compound	symmetry	method	mass density [g/cc]	energy relative to the most stable decomposition products [meV atom⁻¹]	E_coh per atom [eV/atom]	N(E_F) [per eV per atom]
Ti2Cr2ZnSi7	C2/c	r2SCAN	4.86	157	4.45	0.42